Computed values

Formula & Case & Theory & Remark & Result \\
\hline
freestanding Hf$_{0.5}$Zr$_{0.5}$O$_2$ membrane with (010) faces and 6 cation layers, derived from the monoclinic P21/c polymorph & alternating Hf and Zr planes, 1×2 supercell, clean surfaces & r2SCAN+rVV10 & this method missed its lab check & expansion (+) or contraction (−) of the 1–2 cation layer spacing relative to bulk (numbering starts at the outermost layer, both faces averaged) -8.0 %; expansion (+) or contraction (−) of the 2–3 cation layer spacing relative to bulk (numbering starts at the outermost layer, both faces averaged) 1.9 %; expansion (+) or contraction (−) of the 3–4 cation layer spacing relative to bulk (numbering starts at the outermost layer, both faces averaged) -0.7 % \\
free-standing HfO$_2$ slab (parent phase: polar orthorhombic Pca21, orientation: (101), cation layers: 10) & polar axis along c, clean surfaces & r2SCAN+rVV10 & this method missed its lab check; it may have no barrier to the lower form; only metastable & relative change in interlayer spacing from the bulk value for cation layers 1 and 2 (layer 1 at the positive face of the polarisation) 0.0 %; relative change in interlayer spacing from the bulk value for cation layers 2 and 3 (layer 1 at the positive face of the polarisation) -4.3 %; relative change in interlayer spacing from the bulk value for cation layers 3 and 4 (layer 1 at the positive face of the polarisation) -3.5 %; relative change in interlayer spacing from the bulk value for cation layers 4 and 5 (layer 1 at the positive face of the polarisation) 3.9 %; relative change in interlayer spacing from the bulk value for cation layers 5 and 6 (layer 1 at the positive face of the polarisation) 0.5 %; relative change in interlayer spacing from the bulk value for cation layers 6 and 7 (layer 1 at the positive face of the polarisation) 0.3 % \\
substrate-free ZrO$_2$ film 2 cation layers thick, cut parallel to the (001) plane of the non-polar Pbcn crystal & indices defined for lattice constants 5.0, 5.6, 5.2 Å, nothing adsorbed & r2SCAN+rVV10 & this method missed its lab check; the Pbcn crystal isn't quite a minimum; the film left that phase as it relaxed, and what it became depends on the search & expansion (+) or contraction (−) of the 1–2 cation layer spacing relative to bulk (numbering starts at the outermost layer, both faces averaged) 6.8 % \\